Calculated properties

| Formula | Symmetry | Functional | Result |
|---|---|---|---|
| intermetallic ZrNiIr | P6₃/mmc, no. 194 | r²SCAN | average net Bader charge per Zr atom 1.73 e; average net Bader charge per Ni atom -0.50 e; average net Bader charge per Ir atom -1.23 e |
| BaSrMgAsP | Cmc2₁, no. 36 | r2SCAN+rVV10 | average net Bader charge per Ba atom 1.33 e; average net Bader charge per Sr atom 1.38 e; average net Bader charge per Mg atom 1.55 e; average net Bader charge per As atom -2.11 e; average net Bader charge per P atom -2.15 e |
| In5Ga2 | P-1 | r²SCAN | average net Bader charge per In atom 0.11 e; average net Bader charge per Ga atom -0.27 e |
| K₂ZnSbH | P2₁/m, no. 11 | r2SCAN+rVV10 | average net Bader charge per K atom 0.77 e; average net Bader charge per Zn atom 0.23 e; average net Bader charge per Sb atom -1.20 e; average net Bader charge per H atom -0.57 e |
| TiTa4Ir5 | P4/mmm | r²SCAN | average net Bader charge per Ti atom 1.55 e; average net Bader charge per Ta atom 1.30 e; average net Bader charge per Ir atom -1.35 e |
| intermetallic MnPd₄Zn₅ | P4/mmm, no. 123 | r²SCAN | average net Bader charge per Mn atom 0.45 e; average net Bader charge per Pd atom -0.51 e; average net Bader charge per Zn atom 0.32 e |
| K2HgS2 | Pbcm | r2SCAN+rVV10 | average net Bader charge per K atom 0.81 e; average net Bader charge per Hg atom 0.39 e; average net Bader charge per S atom -1.01 e |
| intermetallic TaNb₆Pd | I4/mmm, no. 139 | r²SCAN | average net Bader charge per Ta atom -0.08 e; average net Bader charge per Nb atom 0.22 e; average net Bader charge per Pd atom -1.26 e |
| indium selenide In₂Se₃ | C2/m, no. 12 | r2SCAN+rVV10 | average net Bader charge per In atom 1.23 e; average net Bader charge per Se atom -0.82 e |
| CuAg4Zn5 | P4/mmm | r²SCAN | average net Bader charge per Cu atom -0.19 e; average net Bader charge per Ag atom -0.28 e; average net Bader charge per Zn atom 0.26 e |
| KWO(P2O7) | P21/c | r2SCAN+U | average net Bader charge per K atom 0.91 e; average net Bader charge per W atom 2.92 e; average net Bader charge per P atom 3.89 e; average net Bader charge per O atom -1.45 e |
| Li₈Sb₂Te | Immm, no. 71 | r²SCAN | average net Bader charge per Li atom 0.87 e; average net Bader charge per Sb atom -2.54 e; average net Bader charge per Te atom -1.86 e |